DFT results

When Zn5TeS6 in No. 131 is calculated with DFT-HSE06, the theoretical smallest direct band-gap energy E_g,dir is 0.48 eV.
We ran r²SCAN+rVV10 on LaBiTiO6 in P312 and found that its theoretical smallest direct band-gap energy E_g,dir is 2.43 eV.